{"compound": "cluster of 2 W atoms on a MoTe2 monolayer", "system": "best structure from the search, no reaction with the substrate", "method": "rev-vdW-DF2", "remark": "the same calculation in r2SCAN+rVV10 missed its lab check; rests on an intact structure that is metastable against reacting with the surface", "energy per atom relative to the bulk metal [eV]": 5.13, "cohesive energy per atom of the adsorbed cluster, including its bonding to the surface, vs. free atoms (positive = bound) [eV]": 3.60}
{"compound": "bare W(110)", "system": "WCl5 adsorbed on a full inhibitor layer of acetylacetone (enol) (bound by Hacac → C5H7O2* + ½ H2; 2.7 per nm²), less one molecule per cell,, 1.48 nm² cell", "method": "r2SCAN+rVV10", "closest Cl···W contact, Cl of the molecule to W of the surface [Å]": 2.46, "smallest adsorbate–substrate W–W separation [Å]": 2.65, "Δz of the precursor's W from the undisturbed layer's top heavy atom, positive above it [Å]": -1.1, "total Bader charge of the adsorbed molecule [e]": -1.78}
{"compound": "interstitial H near the interface of monoclinic ZrO2(001) on amorphous SiO2", "system": "6.3 Å into the amorphous SiO2 from interface 1, bonded to 1 O at charge +1, bonded to 1 Si at charge -1", "method": "HSE06", "remark": "one site in one model; shallow levels aren't counted; its depth differs with its charge", "thermodynamically stable charge state at E_F = E_VBM of monoclinic ZrO2 [e]": 1, "equilibrium charge state q for E_F at the monoclinic ZrO2 CBM [e]": -1}
{"compound": "the reaction Mo((CH3)3CN)2(N(CH3)2)2(g) + 3 CH3CH(CH3)OH(g) → Mo(s) + 3 CH3C(CH3)O(g) + 4 CH3NCH2(g) + 4 CH4(g)", "method": "ωB97M(2) with measured sublimation enthalpies", "remark": "the same calculation in ωB97M-V missed its lab check", "change in enthalpy on reaction, ΔH, at 298 K [eV]": 3.21}
{"compound": "gaseous SiClBr3", "system": "name: tribromochlorosilane", "method": "ωB97M-V//ωB97X-D3(BJ)", "vertical IE [eV]": 10.82, "adiabatic ionisation potential (AIP) [eV]": 10.38}
{"compound": "non-crystalline In-Zn oxide of metal composition In:Zn = 5:1", "system": "In atom (with a share of the trapped electrons; neighbours O at 2.12, 2.16 and 2.23 Å; nearest metal In at 2.84 Å; 2.12 Å from the defect) at an O vacancy (charge 0; the missing O was bonded to 4 In; nearest metals In at 2.1 Å, In at 2.2 Å, In at 2.6 Å, In at 2.7 Å and Zn at 3.3 Å)", "method": "HSE06 on r2SCAN geometries", "remark": "such values missed their lab check, which had only other elements; a learned potential made the glass; the structure isn't a minimum in HSE06; the sign means little, as η is near 1", "¹¹⁵In NMR quadrupolar coupling parameter C_Q [MHz]": -182, "η_Q": 0.94}
{"compound": "non-crystalline In–Ga–Zn oxide with [In]:[Ga]:[Zn] = 1:2:1", "system": "O atom (bonded to 2 Ga and 1 Zn; 3.06 Å from the defect) at an O vacancy (charge 0; the missing O was bonded to 1 In, 1 Ga and 1 Zn; nearest metals Ga at 1.6 Å, Zn at 1.8 Å, In at 2.0 Å, Zn at 3.4 Å and Ga at 3.5 Å)", "method": "HSE06 on r2SCAN geometries", "remark": "such values missed their lab check; a learned potential made the glass", "NQCC C_Q for ¹⁷O [MHz]": 5.36}
{"compound": "Si28B6P4O75 model of BPSG with three B and two P for every 14 Si", "system": "one Ar atom, lowest-energy site in one cell, centered 3.01 Å from the nearest atom of the pristine glass, shortest contact Ar–O 3.09 Å", "method": "r2SCAN on r2SCAN+rVV10 geometries", "remark": "not checked against measurements; the glass is a bond-switching model", "dissolution energy (referenced to the free gas, negative if favorable) [eV]": -0.03}
{"compound": "H2O adsorbed on zinc-blende ZnS(110), with one H2S for each top Zn, a third of them split into SH and H", "system": "coverage 0.82 per nm², intact", "method": "rev-vdW-DF2//r2SCAN+rVV10", "remark": "not checked against measurements; the surface is metastable, as it has a lower form", "adsorption energy (negative if bound) [eV]": -0.47}
{"compound": "Cu_Ni in a-Ni60Nb40", "system": "mean of the per-site values", "method": "RPBE on r2SCAN geometries", "remark": "the same calculation in r2SCAN missed its lab check; a learned potential made the glass; only 2 sites gave a value; sites were chosen for an easy hop of the host's atom", "relative activation energy for vacancy hopping vs Ni (barrier difference less binding) [eV]": -0.14}
{"compound": "4H-SiC", "space_group": "P63mc", "system": "interstitial H, 4H polytype, charge 0, spin 1/2, about C3v symmetry, nucleus: C with 4 Si at 1.88 to 1.91 Å and 1 H at 2.09 Å, 2.09 Å from the atom with the most spin, mean of 3 alike", "method": "r2SCAN on HSE06 geometries", "remark": "this charge is never the stable one", "site spin magnetisation (Voronoi-cell integration) [electrons]": 0.040}
{"compound": "Si dangling bond back-bonded to two Si and one O near the interface of the HfO2/SiO2/Si(001) stack", "system": "0.6 Å into the Si from interface 1, the upper (001) face of Si against SiO2, total charge 0, reaction: Si• + HF → Si-F + H", "method": "r2SCAN", "remark": "one path at one site in one model; the released atom ends up bonded, not free; not checked against measurements", "IS energy referenced to the separated reactants, neutral dangling bond and gas-phase HF [eV]": -1.01, "TS energy referenced to the separated reactants, neutral dangling bond and gas-phase HF [eV]": 0.72, "final-state energy, E_FS, with the bare neutral dangling bond and HF in the gas phase as the energy zero [eV]": -1.00, "reaction energy for infinitely separated reactants and products [eV]": -0.13}